Simulation summary

## tetragonal ordered AlAs$_{0.5}$Sb$_{0.5}$ (P$\bar{4}$m2), (001)-plane biaxial strain: +1.2%
rSCAN results
E$_{strained}$ − E$_{unstrained}$: 2.293 meV/atom
average in-plane normal stress (+ tensile, − compressive): 1.180 GPa

## rhombohedral ordered Hg$_{0.75}$Zn$_{0.25}$Se (R3m), (11$\bar{2}$0)-plane biaxial strain: +1%
MACE-MPA-0 (machine-learned potential) results
E$_{strained}$ − E$_{unstrained}$: 1.308 meV/atom
average in-plane normal stress (+ tensile, − compressive): 0.723 GPa

## rhombohedral ordered Mg$_{0.4}$Cd$_{0.6}$S$_{0.2}$Se$_{0.8}$ (R3m), (0001)-plane biaxial strain: -0.75%
PET-MAD-S 1.6 (machine-learned potential) results
E$_{strained}$ − E$_{unstrained}$: 0.846 meV/atom
average in-plane normal stress (+ tensile, − compressive): -0.671 GPa

## rhombohedral In$_5$NP$_4$ (R3m), +3% strain applied along the [0001] axis
HISS results
E$_{strained}$ − E$_{unstrained}$: 9.684 meV/atom
uniaxial stress (tension positive): 4.598 GPa